Simulation summary

Q: What does rev-vdW-DF2 give for Ru(C₂H₄)Cl₃ on the mixed aluminum/ruthenium-terminated RuAl (110) surface?
A: The Ru-H bond length within the adsorbate is 1.84 Å, the C-H bond length within the adsorbate is 1.17 Å and the longest Ru-Cl bond length within the adsorbate is 2.41 Å.